Formula  Case  Method  Result
[CeCl2(OH)(H2O)4]⁺(aq)  seven-coordinate pentagonal bipyramid, singlet spin state  B3LYP-D4/C-PCM with no outer waters  length of the O–H bond to the most positive H atom 0.972 angstrom; zero-point vibrational energy (ZPVE) 283.6 kJ/mol; number of atoms directly bonded to the cerium atom 7
dication [Pb(C3H4N2)2(H2O)4]²⁺ in water  distorted pentagonal pyramidal, singlet, ligand bound by 2 ring N, protonated at ring N ×2; ligand, in any protonation state: pyrazole  B3LYP-D4/C-PCM with no outer waters  length of the O–H bond to the most positive H atom 0.970 angstrom; zero-point vibrational energy (ZPVE) 631.4 kJ/mol; number of atoms directly bonded to the lead atom 6